Simulation summary

| formula | system | functional | remark | simultaneous adsorption energy of both reactant molecules (below zero when bound) [eV] | energy of the separated products relative to the separated reactants [eV] |
|---|---|---|---|---|---|
| α-cristobalite SiO2(101) with 4.9 Cl per nm² | etch step (*O)3SiCl + HF(g) + H2O(g) → (*O)2SiClF + *OH + H2O(g) (HF breaking the Si-O back bond, with H2O as the proton's relay), 1.63 nm² cell | HSE06-D3(BJ)//r2SCAN+rVV10 with a ωB97M-V cluster correction | not checked against measurements | -0.71 | 0.61 |